Calculated properties

Within DFT-HSE06, hafnium at the zirconium position paired with niobium at the zirconium position (Hf(Zr)–Nb(Zr)) in monoclinic ZrO2 (charge -1, spin 1, about C1 symmetry, nucleus: Zr with 7 O at 2.07 to 2.26 Å, 3.43 Å from the atom with the most spin) (remark: not checked against measurements) is found to have a quadrupole coupling eQVzz/h of ⁹¹Zr of -20.6 MHz and a field-gradient asymmetry η of 0.39.
Within r²SCAN on HSE06 geometries, aluminum at the zirconium position paired with an oxygen vacancy (Al(Zr)–V(O)) in ordered Hf0.5Zr0.5O2 in Pc (polar orthorhombic phase, Hf and Zr in alternate (001) planes, charge 0, spin 1/2, on the O site with 2 Hf and 2 Zr at a mean 2.19 Å, about C1 symmetry, nucleus: Zr with 6 O at 2.04 to 2.24 Å, with the most spin) (remark: not checked against measurements) is found to have a quadrupole coupling eQVzz/h of ⁹¹Zr of -47.3 MHz.
Zirconium at the silicon position paired with an oxygen self-interstitial (Zr(Si)–O(i)) in α-quartz SiO2 in P3_221 (charge -1, spin 1/2, about C1 symmetry, nucleus: Zr with 5 O at 1.95 to 2.06 Å, part of the defect, 2.06 Å from the atom with the most spin) was studied in DD-PBE0 on HSE06 geometries, where its quadrupole coupling eQVzz/h of ⁹¹Zr equals -37.4 MHz and its net spin on the atom (in its Voronoi cell) equals -0.027 electrons.
Within DD-PBE0 on HSE06 geometries, fluorine at the oxygen position paired with a silicon vacancy (F(O)–V(Si)) in zircon-type ZrSiO4 (charge 0, spin 1/2, about Cs symmetry, nucleus: Zr with 8 O at 2.14 to 2.20 Å, 2.16 Å from the atom with the most spin) is found to have a quadrupole coupling eQVzz/h of ⁹¹Zr of 1.33 MHz and a net spin on the atom (in its Voronoi cell) of -0.017 electrons.